Computed values

MS1 gives a (11-20) film of RuB (about 7 Å thick) a density of states within about 0.2 eV of the Fermi level of 0.424 states/eV per atom. PBEsol+DMFT predicts that a neutral vacant iron site (VFe) (site 2 of 4) in cubic Fe13Si3 (iron silicide) [Pm-3m] (periodic cell with 32 atoms) has a largest lasting moment of a d shell in the paramagnet of 2.193 μB and a largest instantaneous moment of a d shell of 2.507 μB. r2SCAN predicts that Li substituting for Mg in MgHfZn2 [Fm-3m] (1 in 8) has a substitution energy of -0.10 eV. optPBE-vdW gives orthorhombic ordered AlAs0.6Sb0.4 [Imm2] a hole mass (harmonic mean over directions) of 0.318 m_e. r2SCAN predicts that rhombohedral Sc-Rh-In-Ga compound Sc4RhInGa2 [R-3m] has a calculated band gap of 0.00 eV. MACE-MPA-0 (machine-learned potential) gives the (001) surface of FePd3Au [C2/c] (6.7 Å film) a surface energy of 1.24 J/m². r2SCAN predicts that a (001) slab of monoclinic Sr2SnS3 (strontium tin sulfide) [C2/c] (film thickness 7.9 Å) has a calculated band gap of 2.43 eV. HSE06 predicts that a neutral Sb-on-Bi antisite in K2Ca2SbBi [P4mm] (24-atom cell, from the pure elements) (remark: doubtful: it includes the strain energy of another functional's geometry) has a defect formation energy of -0.29 eV. HSE06 predicts that a slab model of the (010) surface of Fe-Co-Pt compound Fe2CoPt3 (~11 Å thick ({110} of the parent tetragonal lattice), outermost Fe replaced by Cu) has a density of states within about 0.2 eV of the Fermi level of 0.326 states/eV per atom, a spin polarisation near the Fermi level of -30.51 % and a largest spin moment on one atom of 3.640 μB. LDA gives a (11-20) slab of hexagonal Zr4AlC2Sb [P-6m2] (film thickness 5.0 Å) (remark: doubtful: it includes the strain energy of another functional's geometry) a surface energy of 2.13 J/m². LAK predicts that orthorhombic Ti5As2S [Pbam] has a density of states within about 0.4 eV of the Fermi level of 0.647 states/eV per atom. PBEsol gives a lithium dopant on a zinc site (LiZn) (site 3 of 5) in monoclinic CdZn5Se3Te3 [Cm] (1-in-15 replacement) a calculated widest gap near the Fermi level of 1.038 eV and a calculated gap between filled and empty levels of 0.000 eV. TM gives a cobalt dopant on a scandium site (CoSc) in scandium orthoaluminate perovskite (1-in-8 replacement) (remark: doubtful: it includes the strain energy of another functional's geometry) a substitution energy of 7.54 eV. r2SCAN predicts that a (001) slab of monoclinic Nb-Ru compound Nb4Ru [C2/m] (film thickness 8.5 Å) has a density of states within about 0.2 eV of the Fermi level of 0.924 states/eV per atom. WC gives a (0001) slab of rhombohedral Rh-Al compound Rh3Al4 [R-3m] (film thickness 6.7 Å) a density of states within about 0.2 eV of the Fermi level of 0.506 states/eV per atom. HISS predicts that TaW3S8 [Imm2] has a density of states within about 0.4 eV of the Fermi level of 0.158 states/eV per atom.